First-principles data

Compound; Space group; System; Method; Remark; Result
thermal ALD of Ir on Ir(111) from IrCl(CO)3, then N2O; -; doses: 10 Pa for 2 s then 100 Pa for 10 s, with 5 s purges; a mean-field microkinetic model on r²SCAN+rVV10//rev-vdW-DF2 (worse than guessing on published processes); "this model missed its lab check; the model has no sink for the precursor's carbon, so any that stays limits growth; near this end, growth may be false, as it's under a layer whose volatility is assumed"; minimum temperature of the ALD window, scanned from 50 to 400 °C 225 °C
formation of the Cl⁺ fragment ion from gaseous SnHCl₂⁺ by neutral loss of SnHCl; -; -; ωB97M-V//ωB97X-D3(BJ); not checked against measurements; 0 K dissociation energy 7.23 eV
gas-phase reaction Co(iPr-fmd)3 → Co(iPr-fmd)2 + iPr-fmd; -; iPr-fmd: N,N'-diisopropylformamidinato; PBE0-D3(BJ); -; "r_min(Co–N), leaving ligand, reactant 1.955 Å; longest Co-N bond length to the leaving ligand in the reactant 1.970 Å; total Wiberg-Mayer bond index to the leaving ligand 0.83; Bader fragment charge of the leaving ligand before dissociation -0.46 e; unrelaxed electronic dissociation energy 297 kJ mol⁻¹"
Σ5 (310)[001] symmetric tilt grain boundary of Cu3Au-type Al₃Sc with substitutional Ru on Sc sites; -; solute concentration per unit boundary area: 0.95 nm⁻²; r²SCAN + Landauer transport; "this method missed its lab check on pure metals' clean boundaries; may not be converged"; "increase in resistance-area product over the clean boundary 0.3 fΩ m²; AR 2.09 fΩ m²; average electron reflection coefficient 54.8 %; Landauer–Büttiker conductance per unit area 0.2620 ×10¹⁵ S/m²"
hexagonal SiC (4H, P6₃mc) with 1.3×10²¹ Ga atoms/cm³ occupying 2.78% of the C positions; -; periodically repeated neutral dopants, h site coordinated by 4 Si, r2SCAN lattice constants of the pristine host, site symmetry 3m, no SOC; TASK on r²SCAN geometries; "not checked against measurements; another form is close in energy, and other methods may prefer it; the valence band edge is ill-defined"; "calculated mean energy of the minority-spin Ga p level in the gap (above the valence band edge) 1.08 eV; calculated bottom of the minority-spin Ga p level in the gap (above the valence band edge) 0.57 eV; calculated top of the minority-spin Ga p level in the gap (above the valence band edge) 1.79 eV; filling of the minority-spin Ga p level in the gap 68 %; share on Ga of the minority-spin Ga p level in the gap 32 %"
elementary step SiH₃CH₃* → CH₃* + SiH₃* over silicon-terminated ZrSi₂(021) indexed with c < a < b; -; -; rev-vdW-DF2; -; "C–Si distance in the transition state, breaking bond 2.24 Å; absolute value of the transition-state imaginary frequency, frozen slab 179 cm-1; Bader charge on the adsorbate in the transition state (net) -0.45 e; zero-point vibrational energy correction to the forward reaction barrier -0.04 eV"
hydrogenated amorphous SiCN with 39 atomic percent hydrogen (simulated as Si₃₆N₂₂C₂₈H₅₄); -; reaction Si-N + H2O → Si-OH + H-N of one molecule with one Si-N bond, attack at the Si of one SiN4 unit, 1.72 Å bond taken as typical, leaving N shared by 3 Si at 120° and 127° to this bond; PBE0-D3(BJ) on r²SCAN+rVV10 geometries; "not checked against measurements; the glass is a bond-switching model"; energy of the molecular precursor state relative to the gas-phase molecule plus the empty glass -0.34 eV
amorphous SiO2 with 4.1 OH per nm², carrying the product of O-H* + Mo(C6H6)2 → O-Mo(C6H6)(C6H6·H)*; -; reaction Mo(C6H6)(C6H6·H)* + H2 → MoH(C6H6)(C6H6·H)* + H* (with that H on an atom that held the fragment, and then MoC12H14 leaves to the gas), in-plane cell area 1.45 nm², pressure of the gas 10 Pa; transition-state theory on ωB97M-V//r²SCAN+rVV10; "not checked against measurements; a lower path may exist; an upper limit; one patch of a glass that a learned potential made; the precursor's own reaction is doubtful; the slab has a lower form; with estimated vibrations"; "log10 of the net turnover frequency in s⁻¹ at 150 °C, neglecting competing reactions -6.3; log10 of the net turnover frequency in s⁻¹ at 250 °C, neglecting competing reactions -3.5; log10 of the net turnover frequency in s⁻¹ at 350 °C, neglecting competing reactions -1.9; log10 of the net turnover frequency in s⁻¹ at 450 °C, neglecting competing reactions -1.0"
Si(110), with one H on each top Si atom; -; etch step (*Si)(*SiH)2SiF + F2(g) → (*SiH)2SiF2 + *SiF (F2 breaking the Si-Si back bond), 1.25 nm² cell; r²SCAN+rVV10; not checked against measurements; energy change on forming the product from the separated reactants -7.60 eV
amorphous-phase InGaZnO₄; -; "O atom (bonded to 2 Ga and 1 Zn; 3.45 Å from the defect) at an O vacancy (charge +2; the missing O was bonded to 1 In and 2 Ga; nearest metals Ga at 1.9 Å, Ga at 2.2 Å, In at 2.3 Å, Zn at 2.8 Å and Zn at 2.9 Å)"; HSE06 on r²SCAN geometries; "such values missed their lab check; a learned potential made the glass"; C_Q(¹⁷O) 4.54 MHz
amorphous Al₂O₃ bearing 7.2 OH groups per square nanometer; -; "surface O atom (bonded to H and 2 Al; donating an H bond to Br; 2.4 Å below the adsorbate-free surface's top heavy atom) beside reacted HBr (split into Br (with no bond to the surface) and H (on O)), coverage 0.90 × 10¹⁴ cm⁻²"; PBEsol ΔSCF on r²SCAN+rVV10 geometries; "its lab check passed, but had no case like this; one small patch, and a learned potential made the glass; the surface is metastable, as it has a lower form; other products may be lower"; "O 1s XPS binding energy referred to the vacuum level of the surface before adsorption and calibrated to a single measured peak 537.97 eV; O 1s relative binding energy (substrate line set to zero) 1.93 eV"
Ge1 Mg1 Ni1; Pnma; at the r2SCAN equilibrium geometry, lattice constants ordered b < a < c; r²SCAN + SOC + Boltzmann transport with a constant relaxation time; "the same calculation in r2SCAN missed its lab check on Hall coefficients for a constant mean free path; the mean Hall coefficient's sign depends on the scattering that is assumed; so anisotropic that a polycrystal's value can lie far from the mean"; "low-field Hall coefficient R0 for H ∥ a at T = 295 K 2.35 ×10⁻¹⁰ m³/C; ordinary RH (B ∥ b, B → 0, 295 K) 0.925 ×10⁻¹⁰ m³/C; ordinary part of the weak-field Hall coefficient at 295 K for H//c (RH < 0 if electron-like) 1.75 ×10⁻¹⁰ m³/C; orientation-averaged normal Hall coefficient at 295 K (low field, negative for n-type conduction) 1.67 ×10⁻¹⁰ m³/C"